## interstitial hydrogen near the interface of nitridated SiO2 on 4H-polytype SiC(11-20), 6.8 Å into the 4H-SiC from interface 2, bonded to 1 C at charge +1, bonded to 4 Si at charge -1
HSE06 results
remark: one site in one model; a metastable level; its depth differs with its charge; this method missed its lab check
E(0/-1) − E_V in terms of the 4H-SiC valence band edge: 1.23 eV
(0/-1) level below E_C of 4H-SiC: 1.91 eV